Simulation summary

* the gas-phase reaction [Y(NHtBu)3]2 → 2 Y(NHtBu)3: a collision-limit estimate on ωB97M-V//PBE0-D3(BJ) (remark: not checked against measurements) upper bound on log10(k∞/s⁻¹) at 200 °C -8.9, upper bound on log10(k∞/s⁻¹) at 300 °C -3.8, upper bound on log10(k∞/s⁻¹) at 400 °C -0.3
* bare C54-TiSi2(001), reaction [C6H6N]* + HfCl4 → Cl* + [C6H6N]HfCl3 at a full inhibitor layer of aniline (bound by aniline → C6H6N* + H*; 4.5 per nm²), 1.57 nm² cell: r2SCAN+rVV10 (remark: not checked against measurements; the slab has a lower form) reaction energy from the separated reactants to the separated products 0.93 eV